Computed values

We ran PBEsol on a single Re adatom on 1L-MoS2 (remark: the same calculation in r2SCAN+rVV10 missed its lab check on metal adatoms; the adatom is metastable, as it's lower once it enters or rearranges the surface) and found that its E_ads (vs. isolated atom, negative = bound) is -2.829 eV.
We ran ωB97M-V/SMD//B3LYP-D4 on aqueous-phase rupture of the Si–O linkage by the HF2⁻ ion in a silylated oxide or low-permittivity film modeled as the cluster SiH(CH3)2-OSiH3 (with 3 extra explicit water molecules and 1 M etchant, via an associative route) (remark: this method missed its lab check) and found that its reactant complex (RC) electronic energy relative to infinitely separated reactants is -28.1 kJ mol⁻¹, its electronic energy of transition state 1 (silicon–fluorine bond formation) referenced to the infinitely separated reactants is 29.2 kJ mol⁻¹, its electronic energy of the adduct intermediate relative to the separated reactants is -7.5 kJ mol⁻¹, its E_elec(TS2, Si–O breaking and H transfer) − E_elec(separated reactants) is 3.6 kJ mol⁻¹ and its E_elec(PC) rel. to isolated reactants is -30.2 kJ mol⁻¹.
We ran r2SCAN on Re on Os's site in Os (space group P63/mmc) and found that its Re Bader charge is 0.50 e, its magnetic moment on the Re atom is 0 Bohr magnetons, its defect relaxation volume is 0.5 Å³ and its nearest Re–Os separation is 2.67 Å.
When an O atom (bonded to 1 Ga and 3 Zn; 2.43 Å from the defect) at an O vacancy holding one H (charge -1; as H on metal; the missing O was bonded to 2 In and 2 Zn; nearest metals In at 2.0 Å, Zn at 2.0 Å, In at 2.1 Å, Zn at 2.3 Å and Ga at 3.4 Å) in In-Ga-Zn oxide (amorphous, 2:1:2 metal atomic ratio) is calculated with r2SCAN (remark: not checked against measurements; a learned potential made the glass; it may ionize in a larger cell; metals trap two of the electrons, and in HSE06 such forms are almost never as stable as charge +1; without the cell's charged background, about 0.2 eV higher per unit of positive charge; with the core hole its sign may differ), the O 1s XPS binding energy shift (initial-state approximation) referenced to the mean of all O sites in the defect-free film is 0.39 eV and the initial-state O 1s core-level shift (CLS) from the same atom's binding energy in the pristine structure is -0.20 eV.
We ran r2SCAN molecular dynamics on the recoil ejection of AlF from the surface of surface obtained by adding 1.2 F atoms per nm² to bare Al(111) (0.83 nm² cell, 0 K, one simulation of a 2.57 eV kick along the outward normal to the whole AlF unit, which is anchored by 6 Al-Al bonds and whose Al sits 1.69 Å below the top atom) and found that its normal kinetic energy of AlF at 16.17 fs is 2.45 eV, its normal kinetic energy of AlF at 33.45 fs is 1.99 eV, its normal kinetic energy of AlF at 52.62 fs is 1.33 eV, its normal kinetic energy of AlF at 75.51 fs is 0.74 eV, its normal kinetic energy of AlF at 108.2 fs is 0.35 eV and its normal kinetic energy of AlF at 157.23 fs is 0.18 eV.
We ran rev-vdW-DF2 on the band of the antisymmetric Si-Cl stretch of Cl bonded to Si (one mode per cell) at the reacting site after the step SiCl2(g) → SiCl2* (at neighbouring atoms of two dimers in one row (bare Ge and bare Ge)) on bare Si(001)-2×1 (slab model with a cell area of 2.4 nm²) (remark: not checked against measurements; the product may have lower forms) and found that its out-of-plane IR intensity per cell is 54 km/mol.
When an ordered monolayer of the carboxylic acid C5H10O2 (R-COOH → RCOO* + ½ H2, R = butyl) on bare Re(0001) (5.08 molecules per nm², 1 per cell) is calculated with optB88-vdW on rev-vdW-DF2 geometries (remark: not checked against measurements; noisy by about 0.05 eV), the WF of the uncoated surface is 5.25 eV.
We ran rev-vdW-DF2 on a single Rh-for-Ta substitution 3.7 Å deep in the N-terminated ε-TaN(10-11) slab (remark: metastable, as a structure with a displaced host atom lies lower) and found that its vertical offset of Rh above the highest atoms of the clean substrate is -3.76 Å, its off-center displacement of Rh is 0.67 Å, its closest rhodium–nitrogen contact distance is 2.08 Å, its closest rhodium–tantalum contact distance is 2.63 Å, its net Bader charge of Rh is 0.38 e and its maximum relaxation distance of any host atom is 0.11 Å.
When the reaction GaCl2* + H* → GaCl* + HCl(g) (elimination from an adsorbed fragment; the group's Cl leaves with the other site's H) at two bonded surface atoms (In-H and N-GaCl2) on otherwise clean (10-10)-oriented InN surface (1.61 nm² simulation cell) is calculated with r2SCAN+rVV10 (remark: the saddle covers only part of the step; the surface rearranged as it relaxed), the zero-point energy difference between transition state and initial state is -0.02 eV.
We ran r2SCAN+rVV10 on the band of the Ru-C stretch of CH3 bonded to Ru (one mode per cell) at the reacting site after the step Pt(MeCp)Me3 → Pt(MeCp)Me2* + Me* on Ru(0001), with a quarter layer of O in hcp hollows (2×2) (1.0 nm² cell) (remark: such values missed their lab check in r2SCAN+rVV10; the product may have lower forms) and found that its band position (harmonic approximation) is 471 cm⁻¹ and its ω_harm (D in place of H) is 436 cm⁻¹.
We ran r2SCAN+rVV10 on one Kr atom in amorphous MgSiO3 (at one cell's bottleneck, in a ring of 3 Mg, 2 Si and 5 O atoms, centred 1.49 Å from the nearest atom of the undisturbed glass, closest contact Kr to O 2.55 Å) (remark: a learned potential made the glass; bonds of the glass change; one of the path's saddles is unconfirmed, so the barrier may be too low; a lower path may be missing) and found that its length of the diffusive jump over the energy barrier is 4.0 Å, its maximum host-atom displacement between the endpoints of the migration step is 0.6 Å, its E_TS − E(shallower site) for that single hop at coarser settings is 0.94 eV and its saddle-point energy of that single hop relative to its lower-energy endpoint (lower-precision settings) is 2.27 eV.
We ran r2SCAN+rVV10//rev-vdW-DF2 on the reaction Cu(hfac)(cod)* → Cu(cyclo[CCH2CH2CHCHCH2CH2CH])(hfac)* + H* on Al-terminated θ-CuAl2(001) (cod: 1,5-cyclooctadiene, hfac: hexafluoroacetylacetonate) (remark: this method puts whole depositions too far uphill; a bond is so stretched that an adsorbate may be little more than its pieces; the surface itself rearranges) and found that its reaction energy relative to isolated adsorbed species, without coadsorbate interactions is -0.41 eV.
When CH3F* dissociating to CH3* + F* on Al/Cu-terminated η2-CuAl(001) (b < c < a) is calculated with r2SCAN+rVV10//rev-vdW-DF2 (remark: the same calculation in rev-vdW-DF2 missed its lab check), the forward barrier E_a,fwd, referenced to the adsorbed reactant is 0.44 eV and the E_TS relative to the gas-phase reactant is -0.02 eV.
When Cl loss from Si2Cl6* to form SiCl2SiCl3* and Cl* on the Si-terminated (111) facet of C54-type TiSi2 already bearing 8.8 Br adatoms per nm² (periodic surface cell of 1.36 square nanometres) is calculated with rev-vdW-DF2 (remark: the layer has a lower arrangement that the search missed; the barrier may be too high, as the path starts above the reactants' lowest state; the surface itself rearranges; counts from the reactant's rearranged layer; the top may be too high, as its layer is in a higher form than the reactant's; the search may have missed a lower arrangement of the layer; may include a further rebuilding of the surface; the layer is metastable; the barrier may be too low, as DFT didn't follow the whole path), the r(Si···Cl) of the scissile bond in the transition structure is 3.10 Å, the imaginary frequency of the transition state (magnitude, rigid slab) is 27 cm⁻¹, the q_ads(TS), net Bader charge is -0.69 e and the ZPE correction to E_a,fwd is -0.03 eV.
When 2H-WSe2 (P63/mmc) with Sb on 6.25% of the Se sites (2.0×10²¹ cm⁻³) (bulk layered crystal, periodic array of neutral dopants, at the undoped r2SCAN+rVV10 lattice, no spin-orbit coupling) is calculated with HSE06 on r2SCAN+rVV10 geometries (remark: not checked against measurements; unreliable, as the coarse k-mesh may polarize the carriers falsely), the exchange splitting of the valence band maximum (minority minus majority spin) is 0.018 eV and the conduction band edge spin splitting (minority minus majority) is 0.020 eV.
We ran rev-vdW-DF2//r2SCAN+rVV10 on the removal of one surface atom as CCl4(g) on diamond(111), with one H on each top C atom, after replacing 9.1 H per nm² by Cl (in-plane supercell area: 0.88 nm2) (remark: not checked against measurements; an upper bound; its electronic state is in doubt) and found that its minimum removal energy over the sites sampled, any ligands coming from the surface is 6.64 eV.
When the recoil ejection of HfF from the surface of rearranged form of bare monoclinic HfO2(001), then modified (O replaced by 2 F: 0.9 per nm²) (kick along the outward normal to the group HfF as a whole with ligands that it shared with its neighbours, which has 6 Hf-O and 1 F-Hf bonds to the surface and whose Hf lies 1.42 Å below the highest atom, 1.06 nm² cell at 0 K, one trajectory after a recoil of 23.85 eV, the departing fragment being the kicked atoms with any ligands that hung on them, less any that have broken away) is calculated with r2SCAN molecular dynamics, the restoring force on the departing fragment at 10.56 fs is 7.71 eV/Å, the restoring force on the departing fragment at 22.54 fs is 5.85 eV/Å, the restoring force on the departing fragment at 35.19 fs is 4.86 eV/Å, the restoring force on the departing fragment at 48.82 fs is 4.64 eV/Å, the restoring force on the departing fragment at 64.29 fs is 5.27 eV/Å and the restoring force on the departing fragment at 80.13 fs is 3.04 eV/Å.
When an O atom (neighbours Ga at 1.82 Å (which has 4 O), Ga at 1.89 Å (5 O), Zn at 1.97 Å (5 O)) in amorphous In-Ga-Zn oxide (In:Ga:Zn = 1:3:2) (defect-free, quenched sample 6) is calculated with HSE06 ΔSCF on r2SCAN geometries (remark: not checked against measurements; a learned potential made the glass), the ΔE_B(O 1s) with respect to the pristine-film O average is -0.01 eV.
We ran PBE0-D3(BJ)/SMD//B3LYP-D4 on the NH3-assisted Ge-Si hydrolysis step in aqueous etching of SiGe (modeled by the GeH(SiH3)2-SiH3 cluster) (with 3 extra water molecules treated explicitly, 1 mol L⁻¹ etchant, direct pathway involving no adduct) (remark: this method missed its lab check; ωB97M-V's barriers for Ge and SiGe are far above those from measured etch rates) and found that its overall free-energy barrier ΔG‡ (25 °C, largest climb from the reactants or any earlier minimum) is 166.0 kJ mol⁻¹ and its log10 of the per-bond transition state theory rate in s⁻¹ at 25 °C in 1 M etchant is -16.3.
We ran r2SCAN with HSE06 band edges on Se on O's site in cubic Sc2O3 (space group Ia-3) (remark: a further charge may be stable) and found that its highest thermodynamically stable charge state is 6 e.
When the reaction Ti(CH3)Cl3* → Ti(CH3)Cl2* + Cl* on Al-terminated γ-TiAl(110) precovered with 8.8 H per nm² (periodic surface cell of 1.37 square nanometres) is calculated with harmonic transition-state theory on RPBE//rev-vdW-DF2 (remark: may be too fast, as any rise to the separated fragments isn't counted), the 200 °C forward rate constant, log10(k/s⁻¹) is 9.2, the 300 °C forward rate constant, log10(k/s⁻¹) is 9.9, the 400 °C forward rate constant, log10(k/s⁻¹) is 10.4 and the base-10 logarithm of the reaction probability per incident gas molecule at 300 °C, if not blocked by the layer is 0.0.
We ran r2SCAN+rVV10//rev-vdW-DF2 on HI adsorbed on Mo(110) already carrying 5.3 I adatoms per square nanometre (periodic surface cell of 1.12 square nanometres) (remark: the same calculation in rev-vdW-DF2 missed its lab check on clean surfaces) and found that its chemisorption or physisorption energy (negative if bound) is -0.64 eV.
When SiH2I adsorbed on Si-terminated tetragonal MoSi2(112) precovered with 3.6 (Cp) per nm² (periodic surface cell of 1.65 square nanometres) is calculated with RPBE//rev-vdW-DF2 (remark: the same calculation in rev-vdW-DF2 missed its lab check on clean surfaces; the layer rearranges into a higher form than its reference, and a lower one may exist; the search may have missed a lower arrangement of the layer), the formation energy relative to SiH4(g), HI(g) and H2(g) is 0.42 eV.
We ran r2SCAN+rVV10 on tetragonal (P42/nmc) Hf0.75Zr0.25O2 with Si on 6.25% of the cation sites (stress-free, one quasi-random Hf23Zr7Si2O64 cell) (remark: the tetragonal cell is distorted, and is tetragonal only on average) and found that its CN_eff(O) is 3.0 and its average bond length of O is 2.068 Å.
We ran r2SCAN+rVV10 on the band of the Si-H stretch of SiH3 bonded to Si (the higher in wavenumber of 2 such; 2 modes per cell) at the reacting site after the step Si2H6(g) → Si2H5* + H* (at the two atoms of one dimer (bare Si and bare Si)) on clean Si0.5Ge0.5(001)-2×1 (2.5 nm² cell) (remark: the product may have lower forms) and found that its intensity-weighted ⟨ν̃_harm⟩ is 2209 cm⁻¹, its anharmonicity-corrected wavenumber (Morse model) is 2131 cm⁻¹ and its ω_harm (D in place of H) is 1595 cm⁻¹.
When an In atom (bonded to 5 O; to 6 O without the defect; 2.73 Å from the defect) at interstitial H (charge +1; as a hydroxyl; nearest metals In at 2.6 Å, In at 2.7 Å, In at 2.8 Å, In at 2.9 Å and In at 3.0 Å) in non-crystalline In-Zn oxide of metal composition In:Zn = 5:1 is calculated with r2SCAN (remark: not checked against measurements; a learned potential made the glass; without the cell's charged background, about 0.2 eV higher per unit of positive charge; with the core hole its sign may differ), the In 1s XPS binding energy shift (initial-state approximation) referenced to the mean of all In sites in the defect-free film is 0.26 eV and the initial-state In 1s core-level shift (CLS) from the same atom's binding energy in the pristine structure is 0.13 eV.
We ran HISS on interstitial H near the interface of SiO2 on Si(001) (model 3) (1.3 Å into the amorphous SiO2 from interface 1, bonded to 1 Si at charge +1, bonded to 1 Si at charge -1) (remark: one site in one model; its rebonding leaves an atom further out short of a bond; the H stays a proton, with its electrons on the stack's own atoms; the same calculation in HSE06 missed its lab check) and found that its defect effective U parameter centered on charge state 0 is -0.29 eV.
When a Ga atom (bonded to 4 O; 3.10 Å from the defect) at interstitial H (charge +1; as a hydroxyl; nearest metals Ga at 2.5 Å, In at 2.6 Å, Ga at 2.6 Å, In at 2.7 Å and In at 2.9 Å) in non-crystalline In-Ga oxide of metal composition In:Ga = 1:2 is calculated with LAK on r2SCAN geometries (remark: such values missed their lab check; a learned potential made the glass), the ⁷¹Ga NMR quadrupolar coupling parameter C_Q is -22.1 MHz.
We ran LC-ωPBE-D3(BJ)/SMD//B3LYP-D4 on the Si-Si bond-breaking attack of OH⁻(aq) on the SiH2F-SiH3 cluster model of silicon (with 3 extra explicit water molecules and 1 M etchant, via an associative route) (remark: this method missed its lab check; rough, as its top isn't a saddle) and found that its overall free-energy barrier ΔG‡ (25 °C, largest climb from the reactants or any earlier minimum) is 32.8 kJ mol⁻¹ and its log10 of the per-bond transition state theory rate in s⁻¹ at 25 °C in 1 M etchant is 7.1.
When Al on Si's site next to F on O's site in HfSiO4 (space group I41/amd) (in its lowest form at each charge) is calculated with HSE06 (remark: the supercell may bias an open shell's anisotropy; not checked against measurements), the lowest principal value of the force dipole tensor at defect charge q = +1, Fermi level at the top of the valence band (positive when it dilates the crystal) is 4.9 eV, the middle principal elastic dipole moment at charge +1, Fermi level at VBM (sign convention: positive expands the crystal) is 6.2 eV and the largest principal value of the elastic dipole tensor in charge state +1 with the Fermi level at the VBM (positive for lattice expansion) is 13.1 eV.
When the reaction Si(CH3)3(OCH(CH2N(CH3)2)(CH3))* → Si(CH3)2(OCH(CH2N(CH3)2)(CH3))* + CH3* on Cu(111) is calculated with optB88-vdW//rev-vdW-DF2 (remark: not checked against measurements), the reaction energy relative to isolated adsorbed species, without coadsorbate interactions is 0.54 eV.
When the surface reaction N2H4(ads) → 2 NH2(ads) on Rh(111) with 1.9 preadsorbed Cp ligands per nm² (periodic surface cell of 1.57 square nanometres) is calculated with rev-vdW-DF2 (remark: not checked against measurements), the reaction energy relative to isolated adsorbed species, without coadsorbate interactions is -1.32 eV.